Crystal; Symmetry; Theory; Crystallographic density Dx [g/cm³]; E_hull (compound itself excluded from the hull) [meV atom⁻¹]; Density of states at the Fermi energy [per eV per atom]
Ni3RhPt2; P2/m; DFT-r2SCAN; 14.34; 20; 1.06